According to r2SCAN+rVV10, 2H-GaSb(10-10) surface has a VBM depth below vacuum of 4.6 eV. As measured, GaSb (F-43m) has an ionisation energy of 4.91 eV. At the DFT-r2SCAN level, Sc2RuTe2 (I-42d) shows a net magnetization of 0.0 μ_B/atom. At the DFT-r2SCAN level, VReSi4 (P21/m) shows a formation energy per atom of -0.4 eV per atom. At the r2SCAN+U level, KBa7Cu4(AsO4)7(SO4) (Pm) shows a net magnetization of 0.0 μ_B/atom. According to DFT-r2SCAN, ScMnB4 (Pbam) has a formation energy per atom of -0.7 eV per atom. At the DFT-HSE06 level, Gd7HfV7SiO32 (Fmm2) shows a mean atomic volume of 13 A^3/atom. According to DFT-HSE06, K2Si4O9 (P-1) has a theoretical electronic band gap of 5.8 eV. According to DFT-r2SCAN, Hf8In4N5 (P-6m2) has a mass per unit volume of 11.89 g/cm^3, an E_hull (compound itself excluded from the hull) of 39 meV atom⁻¹, an atomisation energy per atom of 6.19 eV per atom and a total density of states (TDOS) at E_F of 0.23 per eV per atom.